formula & case & functional & remark & final-state relaxation term in BE(Zn 2p3/2) − BE(substrate Zn 2p3/2) [eV] \\
\hline
hydroxylated wurtzite ZnO(0001), with 5.6 bridging OH per nm² & surface Zn atom (bonded to 3 O, and to C of the adsorbate; 1.0 Å below the adsorbate-free surface's top heavy atom) beside reacted InMe3 (split into C2H6In (on O) and CH3 (on Zn)), coverage 0.92 per nm² & r2SCAN ΔSCF on r2SCAN+rVV10 geometries & its lab check passed, but had no case like this; the slab has an unscreened polarization field; other products may be lower & -0.24 \\